GGA-PBE gives Li2CdSiO4 (C2/m, No. 12) (-1.2% biaxial strain in the (001) plane) an electron effective mass of 0.43 m_e.
PBE+D3 predicts that CsH2SbO4 (P21, No. 4) (-0.75% biaxial strain in the (001) plane) has an electron effective mass of 0.63 m_e.